First-principles data

r²SCAN+rVV10 run on t-ZrO2 (110) slab in vacuum (P42/nmc, 6 cation layers), hkl in the 3.6 × 3.6 × 5.2 Å cell setting, 1 HCl/26 Å² adsorbed on each face (remark: not checked against measurements; it may have no barrier to the lower form; only metastable) finished: magnitude of the in-plane cation–anion polar displacement at the film center = 0.074 Å, magnitude of the out-of-plane cation off-centering relative to the anions at the slab center = 0.007 Å